Simulation summary

La2Ga3Sn3 in #47; DFT-r2SCAN; L* (CIELAB colour) 88; a* value 0.00; color parameter b* 4; chroma in the CIE L*a*b* colour space 4
BaAl2Sb2 in R-3m; r2SCAN+rVV10; V/N 31.5 Å3/atom